Simulation summary

[SCAN] C5H9NO3S (#1): hole mass (harmonic mean over directions) = 3.280 m_e
[r²SCAN] SnGe4S3Te2 (#160): hole mass (harmonic mean over directions) = 0.368 m_e
[GLLB-SC] CdPb4Te2Se3 (Cm): hole mass (harmonic mean over directions) = 0.399 m_e
[GAM] Mg3Cd3S4Se2 (#156), (0001)-plane biaxial strain: +1.5%: hole mass (harmonic mean over directions) = 0.546 m_e, energy relative to the unstrained cell = 2.688 meV/atom, mean in-plane stress, positive in tension = 1.263 GPa
[PBEsol] rutile SnO2 (P42/mnm), +3% biaxial strain in the (100) plane, other dimensions held (remark: doubtful: the gap is so narrow that the bands may be inverted): hole mass (harmonic mean over directions) = 2.203 m_e
[PBEsol+D3] ZnMg5Se4Te2 (P3m1): hole mass (harmonic mean over directions) = 0.498 m_e
[TASK] MgSc2SiN4 (I-42m), on the lattice of MgGa2SiN4: hole mass (harmonic mean over directions) = 2.507 m_e
[vdW-DF3-opt1] GaAl4As4Sb (I-4m2): hole mass (harmonic mean over directions) = 0.180 m_e
[N12] chalcopyrite-type zinc silicon phosphide, -2.4% biaxial (110) strain at constant perpendicular cell length: hole mass (harmonic mean over directions) = 0.306 m_e, energy relative to the unstrained cell = 17.17 meV/atom, mean in-plane stress, positive in tension = -6.314 GPa; vs expt.: unstrained ZnSiP2 (I-42d): hole mass = 0.4 m_e
[r²SCAN] LiFeS2 (#122): hole mass (harmonic mean over directions) = 1.089 m_e, largest spin moment on one atom = 3.507 μB
[PBEsol] La2PbHfO6 (#146): hole mass (harmonic mean over directions) = 2.987 m_e, median energy of the optical transitions = 6.896 eV
[r²SCAN] cadmium tin phosphide chalcopyrite, +1.8% shear, axes [110] and [001]: hole mass (harmonic mean over directions) = 0.154 m_e, energy relative to the unstrained cell = 1.123 meV/atom, shear stress = 0.782 GPa